{"compound": "vacant four-coordinate lattice site next to Sn in HfO2 at a chemical potential offset Δμ(O) = −3.9 eV", "method": "VASP (PBEsol, Makov-Payne)", "trap depth Et for the first electron [eV]": 2.02, "first-electron optical trap depth [eV]": 3.41, "effective correlation energy U [eV]": -0.494}